Calculated properties

[PBEsol] alpha-cristobalite SiO₂ (101) surface carrying 4.9 × 10¹⁴ single silanols/cm², band of the O-C stretch of CH2 bonded to C and O (mixed with the bend of OH bonded to Si; the higher in wavenumber of 2 such; one mode per cell) at the reacting site after the step O-HfCl3* + glycol → O-HfCl2(OCH2CH2OH)* + HCl (earlier: HfCl4 binds at O-H and loses Cl as HCl), cell area 1.6 nm² (remark: not checked against measurements; another conformer than in r2SCAN+rVV10; the product may have lower forms; rough, from few k-points): IR band intensity per simulation cell (sum over both field directions parallel to the surface) = 92 km/mol
[r2SCAN+rVV10] β-Si₃N₄(0001) with 6.0 NH₂/nm² and 6.0 NH/nm², band of the N-H stretch of weakly hydrogen-bonded NH bonded to Ru and Si (one mode per cell) at the reacting site after the step N-H* + Ru(EtCp)(dmpd) → N-Ru(EtCp)* + Hdmpd (dmpd = 2,4-dimethylpentadienyl), cell area 1.5 nm² (remark: the product may have lower forms): avg. bond length (stretching bonds) = 1.012 Å, bond-projected interatomic force constant in Cartesian coordinates = 41.6 eV/Å², H-bond length d(H···N) = 2.35 Å
[LAK with a full core hole on r2SCAN geometries] amorphous InGaZnO4 of low density (4.75 g/cm³), O atom (neighbours Zn at 2.00 Å (which has 4 O), Zn at 2.05 Å (4 O), In at 2.11 Å (6 O), In at 2.15 Å (5 O)), defect-free, quenched sample 6, 1 eV broadening, energy scale calibrated to ZnO's measured peak (remark: not checked against measurements; a learned potential made the glass): O K-edge XAS peak cross-section (1st of 3 peaks) = 1.14 Mb, peak absorption cross section at the oxygen K edge (2nd peak out of 3) = 0.73 Mb, O K-edge XANES intensity at the top of peak 3 of 3 (as a cross section) = 0.66 Mb
[PBEsol] (0001)-oriented SiC (4H polytype) with one OH bonded to each uppermost silicon atom, band of the bend of OH bonded to Si (3 modes per cell) at the reacting site before the step O-H* + SiMe3(NMe2) → O-SiMe3* + HNMe2, cell area 1.0 nm² (remark: not checked against measurements; an idealized termination; rough, from few k-points): IR band intensity per simulation cell (sum over both field directions parallel to the surface) = 540 km/mol
[PBEsol on r2SCAN geometries] tetragonal TiTaN₂ (I4₁/amd, tetragonal), Bi diffusion by exchange with a vacancy, ordered alloy, substitutional on the N site, paired with a N vacancy (remark: the same calculation in r2SCAN missed its lab check): activation energy of diffusion at a fixed vacancy concentration = 1.55 eV
[HISS] •N≡Ga3 dangling bond with the N replaced by O, near the interface of Al₂SiO₅ on GaN(0001), 1.3 Å from the Al₂SiO₅/N-face GaN(0001̄) interface (interface 2), on the GaN side (remark: one site in one model; not checked against measurements): energy of the passivation reaction with O₂ and N₂ molecules as atom reservoirs, Fermi level at the mid-gap of GaN, exothermic < 0 = -4.23 eV
[r2SCAN ΔSCF] a-In-Ga-O (cation ratio In:Ga = 1:1), O atom (neighbours Ga at 1.87 Å (which has 5 O), Ga at 2.11 Å (3 O), In at 2.23 Å (6 O), In at 2.30 Å (5 O); 2.84 Å from the defect) at an O vacancy holding one H (charge -1; as H on metal; the missing O was bonded to 3 In and 1 Ga; nearest metals Ga at 1.9 Å, In at 2.4 Å, In at 2.6 Å, In at 2.7 Å and In at 3.1 Å) (remark: not checked against measurements; a learned potential made the glass; it may ionize in a larger cell; metals trap two of the electrons, and in HSE06 such forms are almost never as stable as charge +1; includes a lasting rearrangement of the glass; without the cell's charged background, about 0.2 eV higher per unit of positive charge): O 1s XPS binding energy shift vs. the mean over O atoms in the defect-free film = 0.32 eV
[HSE06 on r2SCAN+rVV10 geometries] monoclinic (P21/c) ZrO2 with Ge on 3.12% of the cation sites and Ti on 3.12% of the cation sites, stress-free, one quasi-random Zr30GeTiO64 cell (remark: not checked against measurements): calculated band gap E_g (counting any defect levels) = 4.71 eV
[r2SCAN-D4/SMD//B3LYP-D4] wet-etch step in which aqueous HF breaks the In-O bond of In(OH)₂(H₂O)-OSn(OH)₃ (cluster model of an IGZO- or ITO-type oxide of In, Ga, Zn or Sn), 3 additional explicit waters, etchant concentration 1 mol/L, via initial coordination of the entering group to the metal (remark: this method missed its lab check; a structure keeps a stray imaginary mode; includes the metal's uptake of water; the metal may hold too few waters; forms with a further bridge, which can be much lower, were left out): G(product complex) − G(separated reactants) at 25 °C = -97.0 kJ mol⁻¹
[LDA on r2SCAN+rVV10 geometries] (001)-oriented polar orthorhombic ZrO₂ (space group Pca2_1) between short-circuited (110)-oriented molybdenum electrodes, 8 cation planes thick, bcc Mo strained to fit the film, abrupt single-domain model, polarization counted from cubic fluorite, with 1/2 F added for each outermost cation at its top interface (remark: not checked against measurements): difference in average electron barrier height of the two interfaces (polarization up minus down) = 0.05 eV, up-polarity energy with respect to down polarity = -0.10 J/m2
[rev-vdW-DF2 with spin-orbit coupling] single GaSe-type InS layer on a single SnSe₂ layer in parallel orientation and AbC AbbA registry, stacking notation starts at the bottom, capitals mark anions, common in-plane lattice imposed on the layers (remark: not checked against measurements): zone-center VBM energy with the top-side vacuum level set to zero = -6.146 eV, layer-resolved VBM weight (layer 1, numbered bottom to top) = 100 %, layer-resolved VBM weight (layer 2, numbered bottom to top) = 0.00 %, CBM at M vs. vacuum (top surface) = -5.458 eV, contribution of layer 1 from the bottom to the conduction band minimum = 95 %, contribution of layer 2 from the bottom to the conduction band minimum = 5 %
[LAK on r2SCAN geometries] a-InGaZnO (In:Ga:Zn = 3:2:1), O atom (bonded to 2 In and 2 Ga; 2.73 Å from the defect) at an O vacancy holding two H (charge +2; as one H on metal and a hydroxyl; the missing O was bonded to 2 In, 1 Ga and 1 Zn; nearest metals Zn at 1.8 Å, Ga at 1.9 Å, In at 2.8 Å, In at 2.8 Å and In at 3.2 Å) (remark: such values missed their lab check; a learned potential made the glass): ¹⁷O quadrupole coupling C_Q (eQV_zz/h) = -2.44 MHz
[RPBE] Σ = 5 (310) symmetric tilt boundary about [001] in fcc copper decorated with substitutional ruthenium, 1 Ru per 0.20 nm² of GB, tension ⊥ GB, 0 K, fixed lateral cell, 40-site bicrystal, min. lateral size 3.6 Å, GB–GB distance 12 Å (remark: not checked against measurements): theoretical tensile strength change compared with the solute-free boundary = 10.3 %
[PBEsol on r2SCAN geometries] silicon (100) (clean p(2×2) buckled-dimer starting surface, added chlorine coverage 10.2 nm⁻²), one impact of a neutral 15 eV Ar atom, θ_i = 0°, b = 1.55 Å from Cl at −0.7 Å and 1.81 Å from Cl at −1.9 Å relative to the top, T_slab = 0 K (remark: not checked against measurements; one trajectory, not a mean): E_final − E_initial (relaxed slab + outgoing species at rest vs. untouched slab + free projectile) = 1.47 eV
[r2SCAN+rVV10] Al₂SiO₅ in non-crystalline form, reaction Al-O + NH3 → Al-NH2 + H-O of one molecule with one Al-O bond, scission of a representative 1.8 Å bond, with 4 O around the attacked aluminum and 3 Al around the leaving oxygen, whose other bonds lie 123° and 127° from it (remark: this method missed its lab check on reaction energies; a learned potential made the glass; other bonds change too; the search is unsure in glasses with a metal; the attacked bond doesn't fully break): net reaction energy E_rxn (reference: molecule in vacuum and empty glass matrix, negative values favorable) = 2.30 eV
[HSE06] N on O's site near the interface of amorphous HfO2 on amorphous InGaZn4O7, 1.9 Å into the amorphous InGaZn4O7 from interface 2, at a site bonded to 1 Ga + 1 In + 2 Zn, Fermi level at the VBM of amorphous InGaZn4O7, against N2 molecules and O2 molecules (remark: one site in one model; includes a wider rearrangement of the stack; not converged with the cell's size; not checked against measurements): ΔE_f, charge state +3 = -1.29 eV, ΔE_f, charge state +2 = 1.87 eV, ΔE_f, charge state +1 = 3.31 eV, ΔE_f, charge state 0 = 4.33 eV, ΔE_f, charge state -1 = 5.76 eV
[CCSD(T)//ωB97X-D3(BJ)] the gas-phase ion-pair formation e⁻ + CrO2H(NMe2) → CrO2(NMe2)⁺ + H⁻ + e⁻ (remark: not checked against measurements; some of this molecule's thresholds have a large triples correction): thermochemical reaction threshold ΔE(0 K) = 10.91 eV
[transition-state theory with Eckart tunneling on ωB97M-V//ωB97X-D3(BJ)] the gas-phase ligand exchange Mo(CH2CHCH2)Cp(CO)2 + AlI3 → MoCpI(CO)2 + Al(CH2CHCH2)I2 (remark: not checked against measurements): log10 rate constant (cm3 molecule-1 s-1, 100 °C, high-P limit) = -23.9, log10 rate constant (cm3 molecule-1 s-1, 200 °C, high-P limit) = -20.5, log10 rate constant (cm3 molecule-1 s-1, 300 °C, high-P limit) = -19.2, log10 rate constant (cm3 molecule-1 s-1, 400 °C, high-P limit) = -18.7
[HSE06 on r2SCAN geometries] a-InGaZnO (In:Ga:Zn = 5:1:3), O atom (bonded to 1 In, 1 Ga and 2 Zn; 3.36 Å from the defect) at an O vacancy holding one H (charge +1; as H on metal; the missing O was bonded to 2 In and 2 Zn; nearest metals Zn at 1.9 Å, Zn at 2.0 Å, In at 2.2 Å, In at 2.4 Å and Ga at 3.3 Å) (remark: such values missed their lab check; a learned potential made the glass): ¹⁷O quadrupole coupling C_Q (eQV_zz/h) = -1.31 MHz
[HISS] polar orthorhombic hafnium(IV) oxide (Pca2₁, orthorhombic), C on the O site, 4-coordinate O site, mean O–Hf bond length 2.18 Å, spin-only moments 0 μB (charge +2) and 1 μB (charge +1), charge +2 in a higher-lying local minimum: ΔQ (+2/+1) = 3.57 amu^½ Å, maximum atomic displacement between charge states +2 and +1 = 0.29 Å
[optB88-vdW on rev-vdW-DF2 geometries] clean GaN(101̄0) surface, ordered monolayer of the sulfonic acid C4H10O3S (R-SO3H → RSO3* + H*, R = butyl, H* on a surface anion) (remark: this kind of calculation missed its lab check): most stable coverage by energy per molecule (among 2.43, 3.04 and 4.06) = 3.04 molecules/nm²
[r2SCAN + T-matrix and Boltzmann transport] c-boron monophosphide, interstitial N atom, defect charge -1, conc. 1E20 cm-3, temp. 300 K, relaxation-time approx., w/o free-carrier scattering (remark: this method missed its lab check on dopants that give free carriers; may not be converged in the phonon mesh; rough, as an atom is too loosely held to be harmonic): phonon frequency at 50% cumulative lattice thermal conductivity = 4.1 THz, cutoff phonon mean free path for 50% accumulation of κ_lat = 720 nm
[HSE06 on r2SCAN geometries] a-Ga-Zn-O (cation ratio Ga:Zn = 2:1), Ga atom (bonded to 5 O; 3.61 Å from the defect) at an O vacancy (charge 0; the missing O was bonded to 2 Ga and 2 Zn; nearest metals Zn at 1.6 Å, Zn at 1.6 Å, Ga at 1.9 Å, Ga at 2.5 Å and Ga at 3.5 Å) (remark: such values missed their lab check; a learned potential made the glass): ⁷¹Ga quadrupolar coupling constant C_Q = 8.3 MHz
[r2SCAN] amorphous Ga2O3, O atom (neighbours Ga at 1.82 Å (which has 4 O), Ga at 1.88 Å (5 O), Ga at 1.93 Å (4 O); 2.4 Å from the defect) at an O vacancy holding one H (charge -1; as H on metal; the missing O was bonded to 3 Ga; nearest metals Ga at 1.4 Å, Ga at 1.5 Å, Ga at 2.6 Å, Ga at 2.8 Å and Ga at 3.4 Å) (remark: such values missed their lab check; a learned potential made the glass; the structure isn't a minimum in HSE06; metals trap two of the electrons): ¹⁷O quadrupole coupling C_Q (eQV_zz/h) = 5.84 MHz, EFG asymmetry parameter η = 0.42